Calculated properties

Calculations on a Cl_Te center in Ga4Sb2SnTe (I-42m) (1-in-4 replacement) with MACE-MPA-0 (machine-learned potential) yield a substitution energy of -0.1 eV.
Calculations on a Pb_Ge center in Cu2GeO4 (C2/c) (1-in-4 replacement) with AM05 (remark: doubtful: it includes the strain energy of another functional's geometry) yield a substitution energy of 2.2 eV.
With BEEF-vdW, we obtain for Cu substituting for Cr (site 1 of 2) in Cr3C2 (Cmcm) (1 in 18) (remark: doubtful: it includes the strain energy of another functional's geometry) a substitution energy of 2.2 eV.
With SCAN, we obtain for a Ru_W center in tungstenite (tungsten disulphide) (P63/mmc) (1-in-8 replacement) (remark: doubtful: it includes the strain energy of another functional's geometry) a substitution energy of 3.0 eV.
Calculations on a Nb_Ti center (site 2 of 3) in strontium lead titanium oxide SrPb2Ti3O9 (Pm) (1-in-6 replacement) with GGA-PBEsol yield a substitution energy of 1.5 eV.
With r²SCAN, we obtain for an Y_Zr center (site 1 of 2) in ordered Hf0.5Zr0.375Ti0.125 (Pmn21) (1-in-12 replacement) a substitution energy of 0.5 eV.
With r2SCAN+SOC, we obtain for a Sb_P center (site 2 of 2) in zirconium monophosphide (ZrP) (R3m) (1-in-14 replacement) a substitution energy of 2.8 eV.
With r²SCAN, we obtain for S substituting for O (site 5 of 6) in Bi2Ti4O11 (P-1) (1 in 22) a substitution energy of 4.2 eV.